With PBE, we obtain for BaLa2NiO5 (I4/mcm) a largest local moment of 1.35 Bohr magnetons, a magnetization of 0.00 T and an energy of the lowest non-ferromagnetic order relative to the ferromagnetic state of -1 meV per magnetic atom.
Calculations on Mn4Ni4PtCd (R-3m) with r2SCAN yield a density of 9.41 g/cm^3, an E_hull (compound itself excluded from the hull) of 68 meV per atom, a cohesive energy of 4.11 eV/atom and an electronic DOS g(EF) of 0.45 per eV per atom.
Calculations on Ag3NbSe4 (P-43m) with r²SCAN+rVV10 yield a density of 5.29 g/cm^3, an E_hull (compound itself excluded from the hull) of 23 meV per atom and a cohesive energy of 3.82 eV/atom.
With r2SCAN, we obtain for CoRuO4 (I41md) a cell volume per atom of 9.5 Å3/atom.
With HSE06, we obtain for BeP2O4F4 (I-4) a calculated Eg of 8.31 eV.
With r2SCAN, we obtain for Sc2Pt3Sn3 (P6_3/mcm) a density of 10.48 g/cm^3, an E_hull (compound itself excluded from the hull) of 98 meV per atom, a cohesive energy of 5.24 eV/atom and an electronic DOS g(EF) of 0.36 per eV per atom.
With r2SCAN, we obtain for YTaCo4Sn2 (I4_1/amd) a cell volume per atom of 15.5 Å3/atom.
With r²SCAN+U, we obtain for cubic perovskite potassium nickel trifluoride a density of 3.97 g/cm^3. In experiments on it, the density is 3.978 g/cm³ (perovskite, 298 K, X-ray density, X-ray powder diffraction).
With r2SCAN, we obtain for BaPrNi2O6 (R-3) a cell volume per atom of 12.0 Å3/atom.
With r2SCAN, we obtain for Fe4Co3Ga (Im-3m) a largest local moment of 2.98 Bohr magnetons, a magnetization of 2.12 T, an unsigned degree of spin polarisation at EF of 65 % and an energy of the lowest non-ferromagnetic order relative to the ferromagnetic state of 162 meV per magnetic atom.
Calculations on orthorhombic perovskite EuHfO3 with PBE yield a formation energy per atom of -3.29 eV/atom.
With r2SCAN, we obtain for CrFeCoGe (I-4m2) a K0 of 165 GPa.